The $\mathrm{N_{Si}}$–$\mathrm{S_{Si}}$ pair in diamond cubic silicon (charge 0, C3v symmetry, local vibrational mode: the only one, 2-fold degenerate) was studied in RPBE at r²SCAN's lattice, where its ω$_{harm}$ (64-site cell, 1 k-point) equals 654 cm-1.

Within DFT-PBEsol, the band of the antisymmetric C-H stretch of CH2 bonded to two C (mixed with the antisymmetric C-H stretch of CH2 bonded to C and Si; one mode per cell) at the reacting site after the step O-H* + Si(nPr)Cl3 → O-Si(nPr)Cl2* + HCl on α-cristobalite SiO2(101) with 4.9 single silanols per nm² (1.6 nm² cell) (remark: such values missed their lab check in r2SCAN+rVV10; the product may have lower forms) is found to have a harmonic normal-mode frequency of 2997 cm-1.